Computed values

Nb5Ru (P4/mmm)
functional: MACE-MPA-0 (machine-learned potential)
shear modulus (Hill average): 44.32 GPa
Young's modulus (Hill average): 124.4 GPa
elastic constant C11: 320.5 GPa
elastic constant C12: 172.8 GPa
elastic constant C13: 145.9 GPa
elastic constant C33: 356.1 GPa